Simulation summary

- Pd2Si (palladium silicide) (P-62m, #189), Y incorporated on the Pd sublattice, lowest of the nonequivalent sites, elemental-reference or zero-vacancy-energy bounds for the rich limits, equilibrium with other compounds disregarded: r²SCAN (remark: not checked against measurements) solution energy (Pd-rich, Y from bulk Y) -0.56 eV, solution energy (Si-rich, Y from bulk Y) -1.60 eV
- RuTi intermetallic (Pm-3m, #221), Hf incorporated on the Ru sublattice: optB86b-vdW on r2SCAN geometries (remark: not checked against measurements; may not be converged with the cell's size) solution energy (against bulk Hf and bulk Ru) 2.59 eV
- a-As2Se3, one H2 molecule, site of lowest insertion energy in one supercell, nearest atom of the unperturbed glass 3.15 Å from its center, tightest contact H–As 3.14 Å: PBE0-D3(BJ) on r2SCAN+rVV10 geometries (remark: not checked against measurements; a learned potential made the glass) solution energy (from the free gas, negative if bound) -0.16 eV
- Ti2AlN (P63/mmc), Pd on N's site: RPBE on r2SCAN geometries (remark: not checked against measurements) solution energy (against bulk Pd and N2) 7.00 eV
- amorphous HfAl2O5, one Ne atom, at one cell's lowest site, centred 2.3 Å from the nearest atom of the undisturbed glass, closest contact Ne to O 2.46 Å: PBE0-D3(BJ) on r2SCAN+rVV10 geometries (remark: not checked against measurements; a learned potential made the glass) solution energy (from the free gas, negative if bound) 0.65 eV
- V2AlC (P63/mmc), interstitial N, most stable site, N next to 3 Al and 2 V, N taken from N2 gas: r²SCAN (remark: not checked against measurements) solution energy (without zero-point energy) -0.79 eV, solution energy (with zero-point energy) -0.75 eV
- WSi2 (tungsten silicide) (I4/mmm, #139), Be incorporated on the Si sublattice, rich limits from the elemental reference phases or the onset of spontaneous vacancy formation, neglecting secondary compound phases: optB86b-vdW on r2SCAN geometries (remark: not checked against measurements; may not be converged with the cell's size) solution energy (W-rich, Be from bulk Be) -0.26 eV, solution energy (Si-rich, Be from bulk Be) 0.20 eV
- RhSi (rhodium silicide) (Pnma, #62), Re in an interstitial position: r²SCAN (remark: not checked against measurements; it pushes an atom of Rh off its site) solution energy (against bulk Re) 4.05 eV